[rev-vdW-DF2] elementary step SiHF* + * → SiF* + H* on C54-TiSi₂(111) with Si termination (remark: not checked against measurements): reaction energy with each species adsorbed separately = 0.11 eV
[r²SCAN+rVV10] HBr/anatase-TiO₂(101) (coverage 7.8 nm⁻², clean starting surface), A = 1.16 nm² per surface cell (remark: a rebuilt layer, which a real surface needn't reach): HOMO level of the slab's upper half relative to vacuum = -7.40 eV, E_LUMO − E_vac for the upper half of the slab = -5.94 eV
[HSE06+rVV10 on r²SCAN+rVV10 geometries] single Sb atom on freestanding pristine monolayer InSe (remark: the same calculation in r2SCAN+rVV10 missed its lab check): binding energy at the most stable site, relative to the free atom (positive = bound) = 0.29 eV, ETS − E_free atom for penetration through the sheet = 0.72 eV
[HSE06 on r²SCAN geometries] In₂O₃ in the amorphous phase, O atom (bonded to 4 In; 3.97 Å from the defect) at an O vacancy holding two H (charge 0; as two H on metals; the missing O was bonded to 4 In; nearest metals In at 1.8 Å, In at 2.4 Å, In at 2.5 Å, In at 3.1 Å and In at 3.7 Å) (remark: such values missed their lab check; a learned potential made the glass): ¹⁷O QCC (C_Q) = 1.73 MHz